SevenNet-0 (machine-learned potential) run on monoclinic ordered In0.2Ga0.8Sb (Cm), point defect Al_{Ga} (site 2 of 4), 1 out of 12 finished: ΔE_sub = -0.1 eV
optB88-vdW run on monoclinic ordered Al0.5In0.5N (Cm), point defect As_{N} (site 4 of 4), 1 out of 16 (remark: doubtful: it includes the strain energy of another functional's geometry) finished: ΔE_sub = 3.0 eV
DFT-PBEsol run on trigonal C2SiZr (P3m1), point defect Ga_{Si} (site 3 of 3), 1 out of 9 (remark: doubtful: it includes the strain energy of another functional's geometry) finished: ΔE_sub = 1.9 eV
optB88-vdW run on CrFeO3 (R-3), Cd substituting for Fe, 1 in 8 (remark: doubtful: it includes the strain energy of another functional's geometry) finished: ΔE_sub = 1.0 eV
DFT (LDA) run on rhombohedral ordered Sn0.25Si0.25Ge0.5 (R3m), point defect B_{Si}, 1 out of 7 finished: ΔE_sub = 1.0 eV
SevenNet-l3i5 (machine-learned potential) run on monoclinic Al5GaN6 (Cm), point defect O_{N} (site 2 of 6), 1 out of 18 finished: ΔE_sub = -1.4 eV
SevenNet-0 (machine-learned potential) run on HfW2TiSi4 (Pm), Ge substituting for Si (site 1 of 8), 1 in 16 finished: ΔE_sub = 0.4 eV
DFT (LDA) run on tetragonal ordered Zn0.5Cd0.5Te (P-4m2), point defect Hg_{Zn}, 1 out of 8 finished: ΔE_sub = 0.5 eV
rVV10 run on BiSbAs2O8 (Pm), Si substituting for As (site 2 of 2), 1 in 6 (remark: doubtful) finished: ΔE_sub = -3.3 eV
PET-OMat-S (machine-learned potential) run on rhombohedral AlInS3 (R32), point defect Zn_{In}, 1 out of 6 finished: ΔE_sub = 0.5 eV
vdW-DF run on cubic BiCaHg (F-43m), point defect Mg_{Hg}, 1 out of 8 (remark: doubtful: it includes the strain energy of another functional's geometry) finished: ΔE_sub = -0.1 eV
DFT-PBEsol run on 6H-SeZn (P6_3mc), point defect Li_{Zn} (site 1 of 3), 1 out of 18 (remark: doubtful) finished: ΔE_sub = 0.2 eV
PET-MAD-S 1.6 (machine-learned potential) run on rhombohedral F6LiP (R-3), point defect Sb_{P}, 1 out of 4 finished: ΔE_sub = 2.0 eV
PBEsol+D3 run on K2NaInP2 (C2/c), Sn substituting for In, 1 in 4 (remark: doubtful: it includes the strain energy of another functional's geometry) finished: ΔE_sub = 0.9 eV
DFT-PBE run on rock-salt OZn (Fm-3m), point defect Cr_{Zn}, 1 out of 16 finished: ΔE_sub = -0.1 eV
r2SCAN+rVV10+SOC run on fluorite-type CoSi2, point defect Al_{Si}, 1 out of 16 (remark: doubtful: it includes the strain energy of another functional's geometry) finished: ΔE_sub = 0.3 eV
DFT-PBEsol run on CoTe2 (Pnnm), Zn substituting for Co, 1 in 8 finished: ΔE_sub = 0.7 eV
DFT-r2SCAN run on HCdOCl (P63mc), Br substituting for Cl, 1 in 8 finished: ΔE_sub = 0.4 eV
TPSS run on SnGeO4 (P-421m), Bi substituting for Sn, 1 in 4 (remark: doubtful: it includes the strain energy of another functional's geometry) finished: ΔE_sub = 3.2 eV
DFT-PBEsol run on trigonal C2TaZr (P-3m1), substitutional vanadium impurity at the zirconium site (site 2 of 2), 1 out of 9 finished: ΔE_sub = 1.5 eV
PET-OMAD-S (machine-learned potential) run on monoclinic C5Mo6 (C2/m), point defect B_{C} (site 2 of 3), 1 out of 15 finished: ΔE_sub = 0.0 eV
revPBE run on rhombohedral In2N5Sc2Y (R3m), point defect Zr_{Y}, 1 out of 4 (remark: doubtful: it includes the strain energy of another functional's geometry) finished: ΔE_sub = 0.1 eV
r2SCAN+D3(BJ)-ATM run on MgYAg (P31m), Zr substituting for Y, 1 in 9 (remark: doubtful: it includes the strain energy of another functional's geometry) finished: ΔE_sub = 1.0 eV
DFT-PBE run on SnSi3 (P21/m), Bi substituting for Sn, 1 in 8 (remark: doubtful: it includes the strain energy of another functional's geometry) finished: ΔE_sub = 0.8 eV
PET-OMat-S (machine-learned potential) run on hexagonal Si3Ti3V2 (P6_3/mcm), point defect W_{V}, 1 out of 8 finished: ΔE_sub = 0.6 eV
DFT-PBE run on tetragonal BGaP2 (P-4m2), point defect Fe_{Ga}, 1 out of 8 finished: ΔE_sub = 0.4 eV
optB88-vdW run on SiGe (P-6m2), Sb substituting for Si (next to 4 Si), 1 in 16 (remark: doubtful: it includes the strain energy of another functional's geometry) finished: ΔE_sub = 0.8 eV
BLYP+D3 run on tetragonal F2HNa (I4/mcm), point defect Mg_{Na}, 1 out of 8 finished: ΔE_sub = 2.0 eV
MACE-MPA-0 (machine-learned potential) run on beta-Sn3N4 (P63/m), O substituting for N (site 2 of 2), 1 in 16 finished: ΔE_sub = -2.6 eV
DFT-PBEsol run on Ti2C (I41/amd), O substituting for C, 1 in 8 finished: ΔE_sub = -3.5 eV
DFT-PBEsol run on cubic BiLi3, point defect Cd_{Li} (next to 4 Bi and 4 Li), 1 out of 24 finished: ΔE_sub = 1.4 eV
SevenNet-l3i5 (machine-learned potential) run on trigonal CdGe2SiTe5 (P3m1), point defect Li_{Cd}, 1 out of 4 (remark: doubtful: it includes the strain energy of another functional's geometry) finished: ΔE_sub = -0.7 eV